First-principles data

When KMgAsCl6 in P312, trigonal is calculated with PET-MAD-S 1.6 (machine-learned potential), the polycrystalline shear modulus in the Voigt-Reuss-Hill approximation is 9.04 GPa, the isotropic Young's modulus in the Voigt–Reuss–Hill (VRH) scheme is 23.36 GPa, the elastic stiffness coefficient c11 is 42.83 GPa, the elastic stiffness coefficient c12 is 19.94 GPa, the elastic stiffness coefficient c13 is 12.18 GPa and the elastic stiffness coefficient c33 is 17.28 GPa.
When Sn5PbTe6 in P-31m is calculated with PET-OMat-S (machine-learned potential), the polycrystalline shear modulus in the Voigt-Reuss-Hill approximation is 17.51 GPa, the isotropic Young's modulus in the Voigt–Reuss–Hill (VRH) scheme is 45.11 GPa, the highest zone-center phonon frequency of the computed cell is 121.1 1/cm, the mixing enthalpy with respect to P63/mmc PbTe and P63/mmc SnTe is 1.488 meV atom⁻¹, the polycrystalline Poisson's ratio ν (Hill average) is 0.288 and the longitudinal acoustic velocity (polycrystalline average) is 3.034 km s⁻¹.
When AlVGe in P4/nmm, tetragonal is calculated with SevenNet-l3i5 (machine-learned potential), the polycrystalline shear modulus in the Voigt-Reuss-Hill approximation is 37.11 GPa, the isotropic Young's modulus in the Voigt–Reuss–Hill (VRH) scheme is 102.4 GPa, the elastic stiffness coefficient c11 is 169.1 GPa, the elastic stiffness coefficient c12 is 119.9 GPa, the elastic stiffness coefficient c13 is 110.5 GPa and the elastic stiffness coefficient c33 is 288.4 GPa.
When Cd2InPN4 in Pmn2_1, orthorhombic is calculated with DFT (PBEsol), the polycrystalline shear modulus in the Voigt-Reuss-Hill approximation is 60.36 GPa, the isotropic Young's modulus in the Voigt–Reuss–Hill (VRH) scheme is 159.9 GPa, the polycrystalline Poisson's ratio ν (Hill average) is 0.324, the longitudinal acoustic velocity (polycrystalline average) is 5.894 km s⁻¹ and the polycrystalline transverse sound velocity is 3.006 km s⁻¹.
When Na2ThPbSeS3 in Pm, monoclinic is calculated with DFT (PBEsol), the polycrystalline shear modulus in the Voigt-Reuss-Hill approximation is 21.98 GPa, the isotropic Young's modulus in the Voigt–Reuss–Hill (VRH) scheme is 55.51 GPa, the polycrystalline Poisson's ratio ν (Hill average) is 0.262, the longitudinal acoustic velocity (polycrystalline average) is 3.541 km s⁻¹ and the polycrystalline transverse sound velocity is 2.010 km s⁻¹.
When Ba2Li3Al in Cm, monoclinic is calculated with DFT (PBEsol), the polycrystalline shear modulus in the Voigt-Reuss-Hill approximation is 7.52 GPa, the isotropic Young's modulus in the Voigt–Reuss–Hill (VRH) scheme is 19.35 GPa, the polycrystalline Poisson's ratio ν (Hill average) is 0.287, the longitudinal acoustic velocity (polycrystalline average) is 2.952 km s⁻¹, the polycrystalline transverse sound velocity is 1.613 km s⁻¹ and the Debye temperature from elastic constants is 170.7 K.
We ran DFT (PBEsol) on KBaSb in F-43m, cubic and found that its polycrystalline shear modulus in the Voigt-Reuss-Hill approximation is 9.78 GPa, its isotropic Young's modulus in the Voigt–Reuss–Hill (VRH) scheme is 25.42 GPa, its elastic stiffness coefficient c11 is 37.13 GPa, its elastic stiffness coefficient c12 is 13.25 GPa and its elastic stiffness coefficient c44 is 8.55 GPa.
We ran PBEsol+D3(BJ) on Si5GeSn4 in I-4m2 and found that its polycrystalline shear modulus in the Voigt-Reuss-Hill approximation is 40.18 GPa, its isotropic Young's modulus in the Voigt–Reuss–Hill (VRH) scheme is 100.6 GPa, its elastic stiffness coefficient c11 is 127.3 GPa, its elastic stiffness coefficient c12 is 26.41 GPa and its elastic stiffness coefficient c13 is 48.78 GPa.
When Fr2MgZnI6 in P-3m1 is calculated with PET-MAD-S 1.6+D3(BJ) (machine-learned potential), the polycrystalline shear modulus in the Voigt-Reuss-Hill approximation is 10.61 GPa, the isotropic Young's modulus in the Voigt–Reuss–Hill (VRH) scheme is 26.34 GPa, the highest zone-center phonon frequency of the computed cell is 245.1 1/cm, the mixing enthalpy with respect to P63/mmc FrMgI3 and P63/mmc FrZnI3 is -2.675 meV atom⁻¹ and the polycrystalline Poisson's ratio ν (Hill average) is 0.241.
When V6CuAg3 in Amm2, orthorhombic is calculated with PET-OMat-S (machine-learned potential), the polycrystalline shear modulus in the Voigt-Reuss-Hill approximation is 38.09 GPa, the isotropic Young's modulus in the Voigt–Reuss–Hill (VRH) scheme is 104.2 GPa, the highest zone-center phonon frequency of the computed cell is 301.6 1/cm, the mixing enthalpy with respect to I4/mmm V3Ag2 and I4/mmm V3Cu2 is 29.18 meV atom⁻¹, the polycrystalline Poisson's ratio ν (Hill average) is 0.368 and the longitudinal acoustic velocity (polycrystalline average) is 4.820 km s⁻¹.
We ran PET-MAD-S 1.6 (machine-learned potential) on CaYPt2 in Amm2 and found that its polycrystalline shear modulus in the Voigt-Reuss-Hill approximation is 32.67 GPa, its isotropic Young's modulus in the Voigt–Reuss–Hill (VRH) scheme is 86.13 GPa, its polycrystalline Poisson's ratio ν (Hill average) is 0.318, its longitudinal acoustic velocity (polycrystalline average) is 3.567 km s⁻¹, its polycrystalline transverse sound velocity is 1.842 km s⁻¹ and its Debye temperature from elastic constants is 217.9 K.
When Pb2ZnSn3S6 in C2/m, monoclinic is calculated with SevenNet-l3i5 (machine-learned potential), the polycrystalline shear modulus in the Voigt-Reuss-Hill approximation is 12.20 GPa, the isotropic Young's modulus in the Voigt–Reuss–Hill (VRH) scheme is 31.14 GPa, the polycrystalline Poisson's ratio ν (Hill average) is 0.276, the longitudinal acoustic velocity (polycrystalline average) is 2.653 km s⁻¹, the polycrystalline transverse sound velocity is 1.475 km s⁻¹ and the Debye temperature from elastic constants is 166.4 K.
When ordered TaGe0.5Si1.5 in C2, monoclinic is calculated with MACE-MPA-0 (machine-learned potential), the polycrystalline shear modulus in the Voigt-Reuss-Hill approximation is 137.0 GPa, the isotropic Young's modulus in the Voigt–Reuss–Hill (VRH) scheme is 339.3 GPa, the polycrystalline Poisson's ratio ν (Hill average) is 0.238, the longitudinal acoustic velocity (polycrystalline average) is 6.436 km s⁻¹, the polycrystalline transverse sound velocity is 3.773 km s⁻¹ and the Debye temperature from elastic constants is 505.9 K.
We ran PET-OMAD-S (machine-learned potential) on Ta2CuAl in I4/mmm and found that its polycrystalline shear modulus in the Voigt-Reuss-Hill approximation is 70.91 GPa, its isotropic Young's modulus in the Voigt–Reuss–Hill (VRH) scheme is 185.9 GPa, its elastic stiffness coefficient c11 is 212.5 GPa, its elastic stiffness coefficient c12 is 173.6 GPa, its elastic stiffness coefficient c13 is 118.4 GPa and its elastic stiffness coefficient c33 is 234.8 GPa.
When CdZnSeTe in R3m, rhombohedral is calculated with DFT (PBEsol), the polycrystalline shear modulus in the Voigt-Reuss-Hill approximation is 19.58 GPa, the isotropic Young's modulus in the Voigt–Reuss–Hill (VRH) scheme is 52.13 GPa, the elastic stiffness coefficient c11 is 82.62 GPa, the elastic stiffness coefficient c12 is 37.50 GPa and the elastic stiffness coefficient c13 is 33.42 GPa.
We ran PET-OMat-S+D3(BJ) (machine-learned potential) on InSb3SeTe5 in Pm, monoclinic and found that its polycrystalline shear modulus in the Voigt-Reuss-Hill approximation is 15.32 GPa, its isotropic Young's modulus in the Voigt–Reuss–Hill (VRH) scheme is 40.31 GPa and its polycrystalline Poisson's ratio ν (Hill average) is 0.316.
When ordered AlTe0.5Se0.5 in C2, monoclinic is calculated with SevenNet-l3i5 (machine-learned potential), the polycrystalline shear modulus in the Voigt-Reuss-Hill approximation is 32.54 GPa, the isotropic Young's modulus in the Voigt–Reuss–Hill (VRH) scheme is 81.29 GPa, the highest zone-center phonon frequency of the computed cell is 274.0 1/cm, the mixing enthalpy with respect to Fm-3m AlTe and Fm-3m AlSe is 6.661 meV atom⁻¹, the polycrystalline Poisson's ratio ν (Hill average) is 0.249 and the longitudinal acoustic velocity (polycrystalline average) is 4.492 km s⁻¹.
We ran PET-OMat-S+D3(BJ) (machine-learned potential) on MgHgZn2S4 in I-42m, tetragonal and found that its polycrystalline shear modulus in the Voigt-Reuss-Hill approximation is 22.82 GPa, its isotropic Young's modulus in the Voigt–Reuss–Hill (VRH) scheme is 61.39 GPa, its elastic stiffness coefficient c11 is 81.65 GPa, its elastic stiffness coefficient c12 is 56.15 GPa, its elastic stiffness coefficient c13 is 57.59 GPa and its elastic stiffness coefficient c33 is 89.39 GPa.
We ran PET-MAD-S 1.6 (machine-learned potential) on Ag2SnSeTe2 in Cmc2_1, orthorhombic and found that its polycrystalline shear modulus in the Voigt-Reuss-Hill approximation is 10.04 GPa, its isotropic Young's modulus in the Voigt–Reuss–Hill (VRH) scheme is 27.87 GPa, its polycrystalline Poisson's ratio ν (Hill average) is 0.389, its longitudinal acoustic velocity (polycrystalline average) is 3.069 km s⁻¹, its polycrystalline transverse sound velocity is 1.311 km s⁻¹ and its Debye temperature from elastic constants is 139.4 K.
When WTiZr2S8 in C2/m, monoclinic is calculated with PET-MAD-S 1.6 (machine-learned potential), the polycrystalline shear modulus in the Voigt-Reuss-Hill approximation is 30.47 GPa, the isotropic Young's modulus in the Voigt–Reuss–Hill (VRH) scheme is 75.52 GPa, the highest zone-center phonon frequency of the computed cell is 376.6 1/cm, the polycrystalline Poisson's ratio ν (Hill average) is 0.239, the longitudinal acoustic velocity (polycrystalline average) is 4.507 km s⁻¹ and the polycrystalline transverse sound velocity is 2.638 km s⁻¹.
When RaAg2Cl6 in Immm, orthorhombic is calculated with PET-MAD-S 1.6 (machine-learned potential), the polycrystalline shear modulus in the Voigt-Reuss-Hill approximation is 6.47 GPa, the isotropic Young's modulus in the Voigt–Reuss–Hill (VRH) scheme is 18.23 GPa, the polycrystalline Poisson's ratio ν (Hill average) is 0.410, the longitudinal acoustic velocity (polycrystalline average) is 3.111 km s⁻¹, the polycrystalline transverse sound velocity is 1.216 km s⁻¹ and the Debye temperature from elastic constants is 135.8 K.
We ran PET-MAD-S 1.6 (machine-learned potential) on AgSn2Te3 in Immm, orthorhombic and found that its polycrystalline shear modulus in the Voigt-Reuss-Hill approximation is 18.95 GPa, its isotropic Young's modulus in the Voigt–Reuss–Hill (VRH) scheme is 49.56 GPa, its polycrystalline Poisson's ratio ν (Hill average) is 0.308, its longitudinal acoustic velocity (polycrystalline average) is 3.166 km s⁻¹, its polycrystalline transverse sound velocity is 1.669 km s⁻¹ and its Debye temperature from elastic constants is 179.6 K.
We ran PET-OMAD-S (machine-learned potential) on LuSc2AlN4 in R3m and found that its polycrystalline shear modulus in the Voigt-Reuss-Hill approximation is 140.2 GPa, its isotropic Young's modulus in the Voigt–Reuss–Hill (VRH) scheme is 338.4 GPa, its elastic stiffness coefficient c11 is 403.1 GPa, its elastic stiffness coefficient c12 is 105.3 GPa, its elastic stiffness coefficient c13 is 78.98 GPa and its elastic stiffness coefficient c33 is 402.3 GPa.
When MgCaTe2 in P4/mmm, tetragonal is calculated with vdW-DF3-opt1, the polycrystalline shear modulus in the Voigt-Reuss-Hill approximation is 28.30 GPa, the isotropic Young's modulus in the Voigt–Reuss–Hill (VRH) scheme is 70.16 GPa, the elastic stiffness coefficient c11 is 81.65 GPa, the elastic stiffness coefficient c12 is 34.00 GPa and the elastic stiffness coefficient c13 is 19.11 GPa.
When SrPbF6 in Fm-3m is calculated with SevenNet-0 (machine-learned potential), the polycrystalline shear modulus in the Voigt-Reuss-Hill approximation is 16.35 GPa, the isotropic Young's modulus in the Voigt–Reuss–Hill (VRH) scheme is 42.67 GPa, the elastic stiffness coefficient c11 is 90.22 GPa, the elastic stiffness coefficient c12 is 9.46 GPa, the elastic stiffness coefficient c44 is 7.99 GPa and the polycrystalline Poisson's ratio ν (Hill average) is 0.304.
When ordered InP0.8Sb0.2 in I-4m2, tetragonal is calculated with PET-OMAD-S (machine-learned potential), the polycrystalline shear modulus in the Voigt-Reuss-Hill approximation is 26.71 GPa, the isotropic Young's modulus in the Voigt–Reuss–Hill (VRH) scheme is 69.66 GPa, the elastic stiffness coefficient c11 is 99.25 GPa, the elastic stiffness coefficient c12 is 30.76 GPa, the elastic stiffness coefficient c13 is 47.64 GPa and the elastic stiffness coefficient c33 is 82.60 GPa.
We ran PET-OMAD-S (machine-learned potential) on Sr2CdPbTe4 in P2/m and found that its polycrystalline shear modulus in the Voigt-Reuss-Hill approximation is 19.17 GPa, its isotropic Young's modulus in the Voigt–Reuss–Hill (VRH) scheme is 49.40 GPa, its polycrystalline Poisson's ratio ν (Hill average) is 0.288, its longitudinal acoustic velocity (polycrystalline average) is 3.207 km s⁻¹, its polycrystalline transverse sound velocity is 1.749 km s⁻¹ and its Debye temperature from elastic constants is 180.5 K.
We ran DFT (PBEsol) on BaBO3 in P1, triclinic and found that its polycrystalline shear modulus in the Voigt-Reuss-Hill approximation is 19.53 GPa, its isotropic Young's modulus in the Voigt–Reuss–Hill (VRH) scheme is 51.08 GPa, its polycrystalline Poisson's ratio ν (Hill average) is 0.308, its longitudinal acoustic velocity (polycrystalline average) is 4.086 km s⁻¹ and its polycrystalline transverse sound velocity is 2.154 km s⁻¹.
We ran DFT (PBEsol) on Sc4PN3 in Pm-3m, cubic and found that its polycrystalline shear modulus in the Voigt-Reuss-Hill approximation is 122.4 GPa, its isotropic Young's modulus in the Voigt–Reuss–Hill (VRH) scheme is 293.0 GPa, its highest zone-center phonon frequency of the computed cell is 548.7 1/cm, its polycrystalline Poisson's ratio ν (Hill average) is 0.197, its longitudinal acoustic velocity (polycrystalline average) is 8.952 km s⁻¹ and its polycrystalline transverse sound velocity is 5.500 km s⁻¹.
When Al4Te3S in Cm is calculated with PET-MAD-S 1.6+D3(BJ) (machine-learned potential), the polycrystalline shear modulus in the Voigt-Reuss-Hill approximation is 16.11 GPa, the isotropic Young's modulus in the Voigt–Reuss–Hill (VRH) scheme is 39.93 GPa, the highest zone-center phonon frequency of the computed cell is 437.6 1/cm, the mixing enthalpy with respect to P-3m1 AlTe and P-3m1 AlS is 45.15 meV atom⁻¹ and the polycrystalline Poisson's ratio ν (Hill average) is 0.239.
When AuIn3Sb2Te2 in P-4m2, tetragonal is calculated with DFT (PBEsol), the polycrystalline shear modulus in the Voigt-Reuss-Hill approximation is 17.21 GPa, the isotropic Young's modulus in the Voigt–Reuss–Hill (VRH) scheme is 45.89 GPa, the elastic stiffness coefficient c11 is 73.16 GPa, the elastic stiffness coefficient c12 is 26.13 GPa, the elastic stiffness coefficient c13 is 38.66 GPa and the elastic stiffness coefficient c33 is 60.05 GPa.
We ran GFN1-xTB (tight binding) on ordered GaAs0.8P0.2 in Imm2, orthorhombic and found that its polycrystalline shear modulus in the Voigt-Reuss-Hill approximation is 31.27 GPa, its isotropic Young's modulus in the Voigt–Reuss–Hill (VRH) scheme is 79.71 GPa, its polycrystalline Poisson's ratio ν (Hill average) is 0.274, its H_V (empirical estimate) is 4.722 GPa, its longitudinal acoustic velocity (polycrystalline average) is 4.596 km s⁻¹ and its polycrystalline transverse sound velocity is 2.563 km s⁻¹.